Relaxed structures from a DFT study of interstitial H in amorphous In-Ga-Mg oxide (In:Ga:Mg = 1:1:1)

They can include metastable forms and reference structures, such as a clean host or a free molecule. Learned potentials proposed many of the starting structures, and made any amorphous part.

A periodic cell (Ga22HIn22Mg22O88, charge +1), relaxed in r2SCAN:
155
Lattice="12.4219 0 0 0 12.4219 0 0 0 12.4219" pbc="T T T"
In 1.601 1.176 0.064
O 8.836 7.29 0.116
Mg 9.726 9.171 0.077
O 9.515 2.443 0.217
Mg 10.517 0.241 0.43
O 3.519 6.946 0.499
O 11.035 10.689 0.503
O 0.94 6.022 0.676
Mg 7.215 8.085 0.826
O 7.996 9.942 0.824
Ga 8.318 3.645 0.896
O 11.123 8.062 1.161
O 1.302 11.641 1.225
O 5.341 8.592 1.262
In 5.141 0.929 1.352
Mg 1.924 7.802 1.465
O 6.088 11.571 1.465
Mg 5.276 3.921 1.594
O 6.902 2.79 1.787
O 5.965 5.721 1.752
Mg 9.784 6.752 1.857
O 11.968 3.443 1.987
Ga 4.685 7.019 1.953
O 1.765 1.722 2.115
O 8.927 4.867 2.165
Mg 0.545 5.146 2.318
Mg 4.793 10.187 2.303
O 10.976 0.129 2.507
In 11.103 10.354 2.545
Ga 7.519 10.899 2.516
O 4.483 2.452 2.637
O 2.492 4.673 2.619
O 2.818 9.509 2.637
Ga 2.229 11.283 2.729
O 8.21 7.589 2.82
O 3.955 12.026 2.924
Ga 2.73 2.931 3.045
O 11.264 5.992 3.068
In 0.104 1.297 3.217
In 10.492 3.949 3.349
In 7.312 5.775 3.338
O 1.401 7.062 3.307
O 9.18 10.653 3.371
O 7.466 0.267 3.516
Ga 7.279 2.275 3.543
O 6.305 9.896 3.524
O 4.105 7.032 3.648
Mg 9.452 0.26 3.7
O 9.134 2.297 3.728
Ga 12.099 7.393 3.893
O 11.802 9.184 4.053
O 1.265 12.018 4.141
Ga 2.658 5.704 4.227
Mg 2.781 8.441 4.337
In 4.082 0.909 4.545
O 7 4.046 4.46
In 7.562 8.682 4.553
O 11.702 2.462 4.707
O 2.606 2.338 4.795
O 6.007 1.757 4.964
H 9.38 10.043 4.996
O 4.113 4.613 5.075
O 6.766 6.839 5.148
O 9.934 4.534 5.314
O 1.349 4.629 5.433
In 7.262 0.086 5.732
O 9.396 0.303 5.714
Ga 5.603 3.52 5.685
O 2.73 6.958 5.663
O 9.266 9.353 5.701
In 9.744 2.443 5.81
O 11.891 7.134 5.754
O 3.064 9.712 5.87
In 4.854 6.481 5.993
O 6.78 10.538 6.117
In 1.715 11.345 6.077
Mg 11.24 9.052 6.185
Ga 2.816 3.645 6.346
Mg 7.881 4.943 6.275
Mg 4.82 10.583 6.29
O 3.796 12.347 6.317
Mg 0.187 3.103 6.377
Ga 10.739 5.796 6.408
O 12.125 10.817 6.532
O 8.036 2.991 6.86
In 1.224 6.278 6.949
O 9.076 6.326 6.898
O 4.461 2.796 7.011
O 6.005 4.875 7.002
In 10.807 12.206 7.246
O 11.125 2.018 7.327
Mg 8.166 9.91 7.374
O 1.701 2.491 7.549
O 11.926 5.147 7.684
O 4.51 7.586 7.704
O 6.842 0.507 7.777
O 2.787 4.974 7.783
Mg 3.527 1.298 7.979
O 10.605 8.347 8.026
In 3.084 9.239 8.104
O 4.984 10.21 8.234
O 2.079 11.259 8.172
O 9.348 11.173 8.252
Ga 7.628 2.118 8.402
Ga 9.087 7.296 8.424
O 1.668 7.747 8.387
O 7.614 8.342 8.39
Ga 5.066 4.049 8.523
Ga 5.858 11.718 8.851
Mg 3.376 6.395 9.048
O 11.717 0.26 9.16
Ga 10.977 2.011 9.198
In 5.838 7.851 9.277
O 6.37 2.974 9.429
In 1.692 3.696 9.447
Ga 0.76 11.604 9.385
O 4.514 0.351 9.534
O 9.129 1.882 9.503
O 3.662 2.978 9.484
O 5.148 5.617 9.584
Mg 11.353 5.422 9.68
O 9.428 6.022 9.684
Ga 11.229 8.822 9.661
O 11.848 3.447 9.946
O 7.153 10.957 9.944
O 0.209 9.94 10.009
Ga 9.064 11.105 10.043
O 3.584 8.207 10.212
O 1.983 5.679 10.32
Mg 1.513 7.76 10.392
O 11.93 7.26 10.456
O 9.779 9.477 10.575
In 4.93 2.162 10.885
Mg 3.639 11.765 10.993
O 1.688 11.934 10.959
Mg 8.341 1.567 11.3
Mg 5.916 5.432 11.394
O 6.113 7.531 11.357
Ga 9.084 5.856 11.471
O 9.014 12.17 11.547
O 1.516 3.25 11.742
O 4.756 10.356 11.689
O 6.462 1.087 11.891
O 7.718 4.655 11.868
Ga 4.528 8.493 11.859
O 10.851 5.313 11.98
In 6.786 11.219 11.968
O 11.984 1.252 12.134
In 0.541 10.446 12.132
O 3.711 0.941 12.246
O 4.608 4.066 12.189
In 2.628 5.018 12.205
O 1.178 8.512 12.242
In 11.644 3.3 12.266
Ga 12.011 7.013 12.334

A periodic cell (Ga22HIn22Mg22O88, charge +1), relaxed in HSE06:
155
Lattice="12.4219 0 0 0 12.4219 0 0 0 12.4219" pbc="T T T"
In 1.594 1.184 0.065
O 8.825 7.296 0.12
Mg 9.72 9.17 0.069
O 9.504 2.471 0.197
Mg 10.536 0.212 0.421
O 3.521 6.93 0.494
O 11.052 10.671 0.512
O 0.943 6.025 0.666
Mg 7.223 8.101 0.847
O 7.99 9.96 0.825
Ga 8.316 3.661 0.897
O 11.109 8.05 1.145
O 1.326 11.642 1.223
O 5.339 8.58 1.254
In 5.101 0.917 1.351
Mg 1.929 7.781 1.459
O 6.087 11.589 1.473
Mg 5.288 3.907 1.573
O 6.915 2.803 1.801
O 5.95 5.705 1.775
Mg 9.777 6.751 1.86
Ga 4.679 7.009 1.944
O 11.937 3.476 1.955
O 1.734 1.736 2.115
O 8.925 4.868 2.179
Mg 0.526 5.148 2.297
Mg 4.803 10.18 2.299
O 10.973 0.105 2.508
In 11.063 10.336 2.544
Ga 7.513 10.918 2.526
O 4.463 2.459 2.6
O 2.45 4.67 2.648
O 2.84 9.515 2.644
Ga 2.244 11.277 2.729
O 8.197 7.576 2.821
O 3.959 12.042 2.934
Ga 2.717 2.931 3.042
O 11.261 5.997 3.071
In 0.113 1.232 3.219
In 10.499 3.947 3.345
In 7.302 5.766 3.34
O 1.396 7.081 3.311
O 9.167 10.661 3.376
O 7.478 0.28 3.533
Ga 7.292 2.278 3.547
O 6.313 9.895 3.515
O 4.084 7.025 3.63
Mg 9.457 0.264 3.71
O 9.146 2.303 3.741
Ga 12.098 7.389 3.9
O 11.758 9.171 4.04
O 1.287 12 4.149
Ga 2.652 5.711 4.227
Mg 2.796 8.437 4.335
O 7.021 4.049 4.479
In 7.547 8.668 4.534
In 4.069 0.912 4.559
O 11.725 2.416 4.678
O 2.618 2.351 4.794
O 5.993 1.764 4.952
H 9.346 10.039 4.994
O 4.119 4.625 5.082
O 6.729 6.854 5.124
O 10.009 4.506 5.329
O 1.353 4.626 5.468
In 7.268 0.105 5.739
O 9.396 0.309 5.724
Ga 5.601 3.528 5.675
O 2.736 6.953 5.666
O 9.225 9.347 5.691
In 9.775 2.436 5.809
O 11.896 7.139 5.757
O 3.071 9.709 5.871
In 4.852 6.476 6.004
O 6.759 10.578 6.113
In 1.705 11.31 6.084
Mg 11.215 9.05 6.173
Mg 0.242 3.026 6.317
Mg 7.897 4.908 6.293
Mg 4.804 10.615 6.297
O 3.759 12.361 6.319
Ga 2.829 3.669 6.36
Ga 10.765 5.791 6.422
O 12.104 10.818 6.501
O 8.076 2.98 6.868
O 9.086 6.306 6.884
O 4.469 2.809 7.009
O 6.017 4.87 7
In 1.235 6.283 6.966
O 11.155 2 7.309
In 10.796 12.185 7.251
Mg 8.129 9.917 7.368
O 1.722 2.503 7.559
O 11.935 5.224 7.735
O 4.536 7.584 7.712
O 6.837 0.523 7.777
O 2.808 4.986 7.79
Mg 3.534 1.322 7.976
O 10.6 8.362 8.026
In 3.113 9.232 8.115
O 4.968 10.249 8.222
O 2.049 11.204 8.169
O 9.328 11.168 8.25
Ga 7.641 2.119 8.407
Ga 9.094 7.296 8.397
O 1.701 7.747 8.395
O 7.611 8.331 8.382
Ga 5.077 4.046 8.522
Ga 5.85 11.736 8.85
O 11.727 0.256 9.139
Mg 3.38 6.402 9.055
Ga 10.99 2.01 9.177
In 5.872 7.763 9.274
O 6.375 2.969 9.426
In 1.699 3.701 9.447
Ga 0.758 11.59 9.393
O 4.503 0.363 9.534
O 9.143 1.876 9.499
O 3.673 2.995 9.487
O 5.167 5.616 9.583
Mg 11.348 5.43 9.697
O 9.424 6.046 9.683
Ga 11.22 8.821 9.667
O 11.855 3.44 9.938
O 0.181 9.95 10.036
O 7.14 10.995 9.96
Ga 9.049 11.099 10.043
O 3.59 8.209 10.218
O 1.994 5.67 10.318
Mg 1.522 7.755 10.398
O 11.937 7.269 10.46
O 9.766 9.477 10.572
In 4.933 2.16 10.878
Mg 3.635 11.773 10.995
O 1.684 11.932 10.962
Mg 8.351 1.557 11.302
Mg 5.908 5.433 11.408
O 6.11 7.525 11.35
Ga 9.079 5.871 11.466
O 9.027 12.168 11.545
O 1.518 3.251 11.733
O 4.752 10.369 11.706
Ga 4.54 8.501 11.846
O 6.453 1.092 11.896
O 7.712 4.68 11.879
O 10.848 5.316 11.951
In 6.775 11.23 11.978
In 0.558 10.441 12.145
O 3.7 0.953 12.238
O 11.984 1.258 12.151
O 4.602 4.071 12.182
In 2.624 5.014 12.194
O 1.187 8.515 12.248
In 11.624 3.297 12.259
Ga 12.008 7.01 12.33

A periodic cell (Ga22HIn22Mg22O88, charge +1), relaxed in r2SCAN:
155
Lattice="12.4219 0 0 0 12.4219 0 0 0 12.4219" pbc="T T T"
O 8.823 7.302 0.125
Mg 9.724 9.192 0.097
O 9.515 2.453 0.199
Mg 10.481 0.305 0.414
O 10.939 10.751 0.446
O 3.53 6.979 0.488
O 0.951 6.032 0.67
O 7.991 9.946 0.823
Ga 8.327 3.668 0.887
Mg 7.225 8.1 0.856
O 11.143 8.079 1.116
O 5.36 8.593 1.264
In 5.123 0.911 1.354
Mg 1.929 7.826 1.471
O 6.119 11.585 1.5
Mg 5.296 3.926 1.571
O 0.886 11.234 1.625
O 5.978 5.731 1.732
O 6.923 2.807 1.781
Mg 9.802 6.781 1.854
O 12.006 3.47 1.99
Ga 4.695 7.024 1.951
O 1.787 1.624 2.068
O 8.949 4.882 2.152
Mg 0.569 5.184 2.332
Mg 4.841 10.19 2.329
O 10.977 0.256 2.487
In 11.31 10.511 2.506
Ga 7.593 10.897 2.521
O 4.487 2.454 2.595
O 2.504 4.66 2.603
O 2.912 9.486 2.696
O 8.209 7.58 2.828
Ga 2.216 11.213 2.844
O 3.929 12.019 2.913
Ga 2.73 2.905 2.976
O 11.275 6.027 3.065
In 0.133 1.333 3.243
In 10.51 3.971 3.343
In 7.315 5.76 3.329
O 1.422 7.063 3.312
O 9.289 10.701 3.314
O 7.495 0.278 3.532
Ga 7.286 2.275 3.535
O 6.372 9.905 3.536
O 4.119 7.005 3.641
Mg 9.479 0.283 3.701
O 9.142 2.323 3.728
Ga 12.116 7.439 3.878
O 11.855 9.232 4.04
Ga 2.699 5.698 4.224
O 1.353 12.101 4.246
Mg 2.826 8.426 4.37
O 6.994 4.035 4.452
In 4.038 0.891 4.557
In 7.565 8.641 4.575
O 2.601 2.358 4.743
O 11.712 2.508 4.714
H 9.416 10.034 4.829
O 5.979 1.745 4.949
O 4.12 4.612 5.094
O 6.764 6.809 5.16
O 9.926 4.559 5.302
O 1.361 4.66 5.414
O 9.297 9.399 5.603
In 7.266 0.101 5.723
O 9.41 0.317 5.724
Ga 5.601 3.506 5.681
O 2.781 6.958 5.684
O 11.897 7.161 5.742
In 9.748 2.461 5.8
O 3.064 9.729 5.919
In 4.875 6.461 6.081
Mg 11.264 9.092 6.141
O 6.777 10.563 6.153
In 1.727 11.384 6.163
Ga 2.807 3.651 6.329
Mg 7.877 4.952 6.269
Mg 4.828 10.59 6.336
Mg 0.161 3.179 6.393
Ga 10.734 5.831 6.383
O 3.809 12.353 6.36
O 12.145 10.845 6.574
O 8.031 2.989 6.845
In 1.232 6.294 6.934
O 9.071 6.34 6.891
O 4.447 2.789 7.014
O 6.016 4.843 7.01
O 11.118 2.049 7.333
Mg 8.279 9.959 7.29
In 10.829 12.249 7.266
O 1.683 2.518 7.512
O 11.922 5.144 7.647
O 6.873 0.505 7.788
O 2.777 4.99 7.784
O 4.548 7.62 7.769
Mg 3.514 1.306 8.011
O 10.577 8.397 7.992
In 3.037 9.234 8.11
O 7.635 8.428 8.293
O 4.992 10.206 8.303
O 9.364 11.222 8.274
O 2.104 11.296 8.27
Ga 7.646 2.127 8.396
Ga 9.06 7.33 8.404
O 1.611 7.776 8.365
Ga 5.052 3.998 8.524
Ga 5.891 11.752 8.871
Mg 3.455 6.411 9.072
O 11.76 0.318 9.177
Ga 10.984 2.054 9.203
In 5.844 8.34 9.27
O 6.359 2.917 9.431
In 1.698 3.752 9.41
O 9.141 1.932 9.508
O 3.598 2.881 9.479
Ga 0.754 11.622 9.462
O 4.523 0.333 9.552
O 5.067 5.476 9.61
Ga 11.21 8.827 9.638
Mg 11.339 5.447 9.651
O 9.421 6.069 9.673
O 11.86 3.488 9.94
O 0.174 9.959 10.02
O 7.119 10.861 9.955
Ga 9.041 11.077 10.052
O 3.539 8.282 10.207
O 1.998 5.719 10.309
O 11.929 7.27 10.429
Mg 1.507 7.769 10.371
O 9.752 9.451 10.571
In 4.91 2.178 10.9
Mg 3.625 11.748 10.995
O 1.652 11.9 11.103
Mg 8.305 1.609 11.282
Mg 5.925 5.465 11.326
O 6.085 7.602 11.258
Ga 9.078 5.887 11.46
O 8.947 12.197 11.514
O 1.508 3.316 11.729
O 4.759 10.366 11.708
O 7.721 4.669 11.849
O 6.433 1.092 11.903
Ga 4.508 8.498 11.868
O 10.844 5.336 11.965
In 6.792 11.237 11.99
O 11.991 1.291 12.132
O 3.682 0.928 12.247
O 4.605 4.071 12.182
In 2.649 5.06 12.188
O 1.193 8.51 12.226
In 0.452 10.409 12.166
In 11.632 3.346 12.271
Ga 12.027 7.02 12.312
In 1.604 1.3 12.405

A periodic cell (Ga22HIn22Mg22O88, charge +1), relaxed in HSE06:
155
Lattice="12.4219 0 0 0 12.4219 0 0 0 12.4219" pbc="T T T"
O 8.796 7.323 0.146
Mg 9.724 9.197 0.095
O 9.506 2.489 0.179
Mg 10.507 0.284 0.415
O 3.539 6.975 0.47
O 10.956 10.74 0.46
O 0.958 6.028 0.656
O 8.004 9.981 0.849
Ga 8.331 3.701 0.879
Mg 7.279 8.14 1.006
O 11.132 8.063 1.098
O 5.38 8.57 1.245
In 5.075 0.888 1.348
Mg 5.326 3.913 1.522
Mg 1.935 7.797 1.459
O 6.122 11.602 1.515
O 0.882 11.175 1.664
O 6.951 2.825 1.785
O 5.972 5.712 1.768
Mg 9.808 6.774 1.858
Ga 4.696 7.01 1.932
O 11.975 3.5 1.959
O 1.762 1.634 2.063
O 8.951 4.888 2.168
Mg 0.554 5.184 2.311
Mg 4.862 10.174 2.317
O 10.997 0.25 2.502
O 4.479 2.47 2.53
In 11.302 10.508 2.516
Ga 7.603 10.931 2.544
O 2.467 4.654 2.62
O 2.952 9.489 2.712
O 8.212 7.564 2.852
Ga 2.23 11.193 2.859
O 3.928 12.033 2.918
Ga 2.737 2.903 2.96
O 11.277 6.029 3.072
In 0.158 1.289 3.275
In 10.517 3.967 3.341
In 7.31 5.744 3.342
O 1.417 7.078 3.308
O 9.299 10.721 3.329
O 7.516 0.29 3.548
Ga 7.301 2.279 3.528
O 6.399 9.888 3.514
O 4.098 6.995 3.611
Mg 9.497 0.291 3.718
O 9.156 2.326 3.741
Ga 12.119 7.436 3.884
O 11.821 9.22 4.037
Ga 2.695 5.699 4.213
O 1.389 12.092 4.268
Mg 2.849 8.417 4.369
O 7.014 4.027 4.468
In 4.019 0.875 4.577
In 7.555 8.629 4.579
O 2.625 2.363 4.726
O 11.734 2.484 4.707
H 9.397 10.035 4.82
O 5.959 1.744 4.928
O 4.121 4.617 5.092
O 6.728 6.822 5.142
O 9.972 4.537 5.31
O 1.363 4.658 5.43
O 9.267 9.405 5.593
In 7.267 0.127 5.729
O 9.406 0.324 5.741
Ga 5.589 3.505 5.66
O 2.787 6.947 5.676
O 11.897 7.163 5.745
In 9.768 2.455 5.801
O 3.069 9.723 5.935
In 4.87 6.443 6.088
Mg 11.246 9.095 6.13
O 6.755 10.604 6.143
In 1.719 11.352 6.181
Ga 2.805 3.661 6.329
Mg 7.889 4.909 6.29
Mg 0.169 3.167 6.385
Ga 10.746 5.827 6.386
Mg 4.815 10.606 6.363
O 3.783 12.354 6.376
O 12.127 10.854 6.548
O 8.064 2.97 6.86
In 1.239 6.293 6.935
O 9.073 6.318 6.885
O 4.443 2.794 7.003
O 6.021 4.826 6.993
O 11.125 2.036 7.331
Mg 8.259 9.995 7.276
In 10.826 12.242 7.276
O 1.686 2.532 7.515
O 11.925 5.168 7.66
O 6.866 0.507 7.794
O 2.78 4.993 7.78
O 4.55 7.615 7.759
Mg 3.52 1.324 8.012
O 10.579 8.405 7.99
In 3.041 9.222 8.127
O 7.642 8.445 8.259
O 5.002 10.201 8.315
O 2.077 11.244 8.278
O 9.358 11.228 8.282
Ga 7.656 2.118 8.407
Ga 9.061 7.342 8.375
O 1.619 7.766 8.359
Ga 5.055 3.985 8.512
Ga 5.887 11.757 8.882
Mg 3.456 6.412 9.067
O 11.777 0.319 9.164
Ga 10.987 2.051 9.2
In 5.857 8.33 9.224
O 6.355 2.906 9.424
In 1.707 3.758 9.402
O 9.145 1.917 9.518
O 3.6 2.875 9.473
Ga 0.75 11.608 9.483
O 4.508 0.325 9.552
O 5.064 5.464 9.577
Ga 11.202 8.822 9.645
Mg 11.324 5.452 9.653
O 9.413 6.111 9.676
O 11.852 3.49 9.937
O 0.148 9.964 10.048
O 7.117 10.898 9.981
Ga 9.035 11.079 10.061
O 3.512 8.306 10.2
O 2.007 5.712 10.299
O 11.932 7.269 10.425
Mg 1.508 7.76 10.368
O 9.746 9.455 10.572
In 4.91 2.176 10.891
Mg 3.618 11.749 11.003
O 1.642 11.894 11.125
O 6.053 7.598 11.174
Mg 8.31 1.592 11.299
Mg 5.921 5.478 11.284
Ga 9.064 5.928 11.46
O 8.963 12.194 11.528
O 1.51 3.323 11.709
O 4.752 10.376 11.738
Ga 4.524 8.5 11.841
O 6.417 1.09 11.906
O 7.713 4.709 11.854
O 10.828 5.349 11.952
In 6.786 11.237 12.01
O 11.988 1.307 12.136
O 3.663 0.941 12.233
O 4.604 4.086 12.153
In 2.651 5.061 12.167
O 1.189 8.5 12.229
In 0.464 10.393 12.188
In 11.603 3.353 12.264
Ga 12.028 7.015 12.304
In 1.593 1.328 12.396

A periodic cell (Ga22HIn22Mg22O88, charge +1), relaxed in r2SCAN:
155
Lattice="12.4219 0 0 0 12.4219 0 0 0 12.4219" pbc="T T T"
O 8.813 7.324 0.14
Mg 9.751 9.196 0.115
O 9.519 2.437 0.19
Mg 10.489 0.29 0.396
O 3.542 6.962 0.48
O 10.979 10.745 0.46
O 0.958 6.006 0.658
Ga 8.337 3.66 0.87
O 8.042 9.985 0.906
Mg 7.282 8.125 1.001
O 11.158 8.061 1.114
In 5.099 0.874 1.349
O 5.385 8.567 1.265
Mg 5.313 3.896 1.548
Mg 1.938 7.797 1.456
O 6.087 11.544 1.512
O 0.961 11.252 1.561
O 5.976 5.697 1.742
O 6.94 2.786 1.765
Mg 9.82 6.754 1.842
Ga 4.704 6.997 1.944
O 12.015 3.442 1.994
O 1.806 1.61 2.052
O 8.956 4.863 2.145
Mg 0.578 5.166 2.324
Mg 4.859 10.138 2.368
O 11.005 0.248 2.482
In 11.464 10.544 2.491
O 4.505 2.434 2.591
O 2.513 4.647 2.586
Ga 7.566 10.915 2.563
O 2.921 9.477 2.697
O 8.225 7.542 2.836
Ga 2.245 11.213 2.833
O 3.951 12.002 2.948
Ga 2.749 2.894 2.958
O 11.288 6.008 3.053
In 0.15 1.369 3.238
In 10.515 3.967 3.342
In 7.321 5.719 3.324
O 1.425 7.046 3.298
O 9.381 10.692 3.349
O 7.557 0.23 3.501
Ga 7.29 2.26 3.517
O 4.12 6.997 3.634
O 6.429 9.839 3.557
Mg 9.529 0.329 3.717
O 9.139 2.323 3.729
Ga 12.12 7.429 3.864
O 11.891 9.229 4.008
Ga 2.7 5.684 4.209
O 1.303 12.063 4.207
H 9.393 10.216 4.255
O 6.981 3.997 4.443
Mg 2.815 8.413 4.366
In 4.04 0.891 4.576
In 7.625 8.563 4.631
O 2.58 2.338 4.719
O 11.695 2.507 4.719
O 6.003 1.703 4.93
O 4.111 4.586 5.078
O 6.765 6.735 5.163
O 9.902 4.574 5.283
O 1.35 4.649 5.395
O 9.239 9.374 5.593
In 7.277 0.101 5.749
O 9.402 0.345 5.723
Ga 5.596 3.482 5.674
O 2.772 6.94 5.671
O 11.873 7.167 5.723
In 9.727 2.489 5.814
O 3.039 9.717 5.914
In 4.859 6.439 6.074
Mg 11.15 9.108 6.085
In 1.685 11.36 6.137
O 6.716 10.618 6.202
Ga 2.79 3.635 6.313
Mg 7.839 4.967 6.272
Mg 0.136 3.191 6.405
Ga 10.712 5.843 6.371
Mg 4.785 10.6 6.357
O 3.756 12.349 6.36
O 12.102 10.842 6.541
O 8.013 3.005 6.858
In 1.215 6.285 6.914
O 9.054 6.311 6.922
O 4.431 2.752 6.986
O 5.983 4.817 7.008
Mg 8.279 9.943 7.228
O 11.097 2.053 7.339
In 10.804 12.244 7.264
O 1.662 2.513 7.503
O 11.906 5.129 7.62
O 6.871 0.525 7.811
O 2.77 4.974 7.765
O 4.539 7.615 7.751
Mg 3.493 1.282 8.005
O 10.585 8.369 7.994
In 3.013 9.221 8.11
O 2.075 11.278 8.242
O 7.627 8.441 8.286
O 4.958 10.204 8.322
O 9.339 11.209 8.26
Ga 7.638 2.142 8.413
Ga 9.047 7.343 8.405
O 1.611 7.739 8.362
Ga 5.021 3.978 8.518
Ga 5.899 11.74 8.865
Mg 3.443 6.406 9.053
O 11.741 0.31 9.172
Ga 10.971 2.05 9.207
In 5.833 8.35 9.25
O 6.343 2.923 9.443
In 1.692 3.742 9.4
Ga 0.739 11.615 9.44
O 4.522 0.319 9.545
O 9.13 1.929 9.521
O 3.584 2.853 9.464
Mg 11.319 5.446 9.622
O 5.034 5.452 9.599
Ga 11.21 8.806 9.635
O 9.412 6.087 9.687
O 11.842 3.494 9.939
O 0.174 9.944 10.001
O 7.109 10.847 9.97
Ga 9.028 11.051 10.038
O 3.518 8.279 10.201
O 1.997 5.698 10.3
O 11.931 7.248 10.427
Mg 1.508 7.739 10.368
O 9.766 9.447 10.584
In 4.904 2.152 10.889
Mg 3.631 11.718 10.979
O 1.654 11.892 11.069
O 6.069 7.578 11.21
Mg 8.3 1.576 11.291
Mg 5.924 5.457 11.295
Ga 9.065 5.911 11.47
O 8.95 12.166 11.514
O 1.504 3.297 11.718
O 4.768 10.343 11.706
O 6.426 1.059 11.91
O 7.72 4.676 11.851
Ga 4.524 8.475 11.855
O 10.823 5.336 12.003
In 6.796 11.214 12.008
O 11.988 1.285 12.114
In 0.476 10.388 12.126
O 3.674 0.901 12.237
O 4.607 4.045 12.167
In 2.658 5.039 12.173
O 1.197 8.487 12.218
In 11.634 3.342 12.261
Ga 12.028 6.996 12.308
In 1.598 1.276 12.391

A periodic cell (Ga22HIn22Mg22O88, charge +1), relaxed in HSE06:
155
Lattice="12.4219 0 0 0 12.4219 0 0 0 12.4219" pbc="T T T"
Mg 9.75 9.199 0.113
O 9.513 2.468 0.17
O 8.785 7.344 0.161
Mg 10.512 0.268 0.394
O 3.55 6.958 0.464
O 10.995 10.732 0.472
O 0.966 6 0.645
Ga 8.342 3.688 0.861
O 8.051 10.019 0.922
O 11.148 8.045 1.093
Mg 7.321 8.169 1.109
O 5.405 8.546 1.245
In 5.052 0.852 1.346
Mg 1.941 7.763 1.445
Mg 5.342 3.885 1.499
O 6.084 11.557 1.525
O 0.955 11.193 1.603
O 6.968 2.803 1.768
O 5.97 5.678 1.776
Mg 9.825 6.747 1.843
Ga 4.708 6.985 1.926
O 1.785 1.621 2.047
O 11.986 3.458 1.97
O 8.959 4.866 2.159
Mg 0.564 5.158 2.303
Mg 4.879 10.12 2.359
O 11.017 0.237 2.497
O 4.5 2.451 2.526
In 11.455 10.537 2.5
O 2.478 4.64 2.604
Ga 7.57 10.943 2.579
O 2.962 9.486 2.721
Ga 2.759 2.892 2.944
O 8.244 7.521 2.867
Ga 2.257 11.198 2.854
O 3.948 12.022 2.954
O 11.293 6.007 3.055
In 0.164 1.339 3.252
In 10.521 3.964 3.342
In 7.318 5.706 3.333
O 1.422 7.062 3.295
O 9.381 10.708 3.363
O 7.571 0.244 3.513
Ga 7.303 2.264 3.51
O 6.458 9.815 3.533
O 4.101 6.988 3.605
Mg 9.54 0.338 3.733
O 9.15 2.327 3.744
Ga 12.123 7.423 3.87
O 11.851 9.215 4.001
Ga 2.696 5.686 4.199
O 1.341 12.064 4.232
H 9.385 10.234 4.257
Mg 2.838 8.405 4.367
O 6.998 3.992 4.457
In 4.022 0.874 4.6
In 7.63 8.551 4.634
O 2.61 2.346 4.706
O 11.714 2.486 4.709
O 5.983 1.705 4.912
O 4.112 4.594 5.077
O 6.739 6.747 5.147
O 9.947 4.554 5.292
O 1.353 4.648 5.41
O 9.215 9.377 5.602
O 9.393 0.352 5.738
Ga 5.584 3.484 5.654
O 2.779 6.931 5.664
O 11.873 7.166 5.725
In 7.273 0.131 5.756
In 9.744 2.486 5.817
O 3.042 9.714 5.929
In 4.858 6.426 6.076
Mg 11.131 9.109 6.08
O 6.695 10.658 6.187
In 1.675 11.33 6.154
Ga 2.79 3.646 6.313
Mg 7.846 4.936 6.287
Mg 0.145 3.18 6.394
Ga 10.723 5.839 6.377
Mg 4.774 10.614 6.381
O 3.734 12.35 6.38
O 12.084 10.851 6.518
O 8.041 2.992 6.871
In 1.223 6.284 6.914
O 9.057 6.291 6.918
O 4.428 2.76 6.977
O 5.987 4.805 6.993
Mg 8.256 9.974 7.219
O 11.103 2.041 7.334
In 10.798 12.236 7.271
O 1.666 2.528 7.506
O 11.913 5.148 7.632
O 4.54 7.612 7.738
O 6.865 0.528 7.818
O 2.771 4.977 7.761
Mg 3.501 1.301 8.005
O 10.589 8.372 7.998
In 3.016 9.211 8.123
O 7.631 8.455 8.264
O 4.969 10.199 8.331
O 2.047 11.228 8.251
O 9.334 11.213 8.269
Ga 7.646 2.136 8.422
Ga 9.049 7.353 8.38
O 1.621 7.731 8.356
Ga 5.024 3.967 8.506
Ga 5.895 11.745 8.875
Mg 3.443 6.407 9.045
O 11.757 0.313 9.157
Ga 10.973 2.048 9.201
In 5.841 8.336 9.207
O 6.339 2.915 9.436
In 1.701 3.748 9.39
O 4.508 0.312 9.545
O 9.134 1.92 9.528
O 3.587 2.85 9.459
Ga 0.733 11.601 9.461
O 5.032 5.445 9.567
Mg 11.305 5.448 9.624
Ga 11.203 8.799 9.645
O 9.407 6.125 9.692
O 11.834 3.493 9.938
O 0.148 9.949 10.032
O 7.107 10.883 9.994
Ga 9.023 11.051 10.047
O 3.496 8.298 10.193
O 2.008 5.691 10.291
O 11.936 7.243 10.425
Mg 1.51 7.729 10.365
O 9.759 9.447 10.586
In 4.905 2.148 10.88
Mg 3.623 11.718 10.985
O 6.037 7.572 11.136
O 1.645 11.885 11.091
Mg 8.307 1.562 11.303
Mg 5.92 5.464 11.255
Ga 9.052 5.948 11.472
O 8.967 12.166 11.525
O 1.507 3.304 11.699
O 4.761 10.351 11.729
Ga 4.535 8.476 11.83
O 6.412 1.058 11.913
O 7.712 4.711 11.854
O 10.808 5.345 11.994
In 6.787 11.219 12.024
O 11.988 1.296 12.127
O 4.606 4.059 12.139
In 0.489 10.372 12.149
O 3.659 0.912 12.223
In 2.66 5.038 12.153
O 1.198 8.477 12.221
In 11.605 3.344 12.256
Ga 12.028 6.986 12.301
In 1.592 1.305 12.382
